We ran r2SCAN meta-GGA on the Σ7 (321)[-111] symmetric tilt grain boundary in bcc Mo (pulled along its normal at 0 K with the lateral lattice held, 30-site bicrystal 2.7 Å across at its narrowest with boundaries 13 Å apart, 450 eV cutoff, strain counted from the clean bicrystal's length) and found that its distance between the Mo-Mo neighbours that the load stretches most (at the highest stress) is 3.19 Å, its radius of the largest void, to the nearest nucleus (at the highest stress) is 2.3 Å and its largest lateral slip between neighbouring atoms (at the highest stress) is 0.2 Å.